When an O atom (of a hydroxyl; neighbours Ga at 1.96 Å (which has 5 O), Zn at 1.98 Å (4 O); H at 0.968 Å; 0.97 Å from the defect) at interstitial H (charge -1; as a hydroxyl; nearest metals Ga at 2.4 Å, Zn at 2.5 Å, Ga at 3.1 Å, Ga at 3.6 Å and Zn at 3.6 Å) in low-density amorphous structure of InGaZnO4 at 5.24 grams per cubic centimetre is calculated with r2SCAN ΔSCF (remark: a learned potential made the glass; it may ionize in a larger cell; metals trap two of the electrons, and in HSE06 such forms are almost never as stable as charge +1; includes a lasting rearrangement of the glass; without the cell's charged background, about 0.2 eV higher per unit of positive charge), the oxygen 1s core-level binding energy minus its mean value in the film without defects is 1.11 eV.